{"compound": "Rh3Y2Ge", "space_group": "R-3m", "system": "r2SCAN-optimized geometry", "method": "PBEsol", "(ρ₀λ)_a, constant mean free path [×10⁻¹⁶ Ω m²]": 20.3, "ρ₀λ product along c (constant mean free path approximation) [×10⁻¹⁶ Ω m²]": 7.92, "ρ×λ figure of merit (constant mean free path, from the isotropic average of the conductivity tensor) [×10⁻¹⁶ Ω m²]": 13.3}
{"compound": "4H-SiC", "system": "complex of a C-site vacancy and a Ti dopant on a Si site (V_C–Ti_Si), hk configuration, C(h) and Si(k) sites, total magnetic moment 1 μ_B for q = +1 and 0 μ_B for q = 0", "method": "HISS + one-dimensional multiphonon theory with HSE06 coupling", "remark": "the spin is unsure; a lower electronic state was found; from an extrapolated curve; other routes probably dominate; such values missed their lab check badly, and real capture can be far faster", "direct multiphonon electron capture cross-section at 300 K, charge state +1 [cm²]": 7.2e-20}